Computed values

| Compound | Space group | Theory | ΔH_mix relative to CdAlBiTe (R3m) and CdGaBiTe (R3m) [meV/atom] |
|---|---|---|---|
| Cd3AlGa2Bi3Te3 | Cm | HSE06 hybrid DFT | 1.242 |